Simulation summary

r2SCAN meta-GGA gives LaCuSn in P63/mmc a density of 7.06 g/cm³, an energy above competing phases of -50 meV/atom, a cohesive energy of 4.36 eV/atom and a states at Fermi level of 0.17 per eV per atom. r2SCAN+rVV10 predicts that low quartz (silicon dioxide) has a density of 2.71 g/cm³, an energy above competing phases of -418 meV/atom and a cohesive energy of 6.56 eV/atom. Experimentally, SiO2 (P3221) has a density of 2.65 g/cm³ (β-quartz (low-temperature form, trigonal), 293 K) and a cohesive energy of 6.41 eV per atom (α-quartz). r2SCAN meta-GGA predicts that Ce1 O6 Te2 in P21/c has a density of 5.86 g/cm³, an energy above competing phases of -3 meV/atom and a cohesive energy of 4.79 eV/atom. r2SCAN meta-GGA gives LuIr3B4 (lutetium iridium boride) in P63/m a density of 14.91 g/cm³, an energy above competing phases of -7 meV/atom, a cohesive energy of 6.91 eV/atom and a states at Fermi level of 0.10 per eV per atom. r2SCAN meta-GGA gives ordered ZnZr0.5Ti0.5N2 in Pm a density of 5.89 g/cm³, an energy above competing phases of 39 meV/atom and a cohesive energy of 5.11 eV/atom. r2SCAN meta-GGA predicts that SrNiC2 (strontium nickel carbide) in Amm2 has a density of 5.04 g/cm³, an energy above competing phases of -48 meV/atom and a cohesive energy of 5.61 eV/atom. r2SCAN meta-GGA predicts that intermetallic Zr3Al in Pm-3m has a density of 5.96 g/cm³, an energy above competing phases of -8 meV/atom, a cohesive energy of 5.47 eV/atom and a states at Fermi level of 0.69 per eV per atom. In experiments on Zr3Al (Pm-3m), the density is 5.971 g/cm³ (X-ray density). r2SCAN meta-GGA predicts that B2 C1 Co2 La1 in I4/mmm has a density of 6.85 g/cm³, an energy above competing phases of 111 meV/atom, a cohesive energy of 5.85 eV/atom and a states at Fermi level of 0.35 per eV per atom.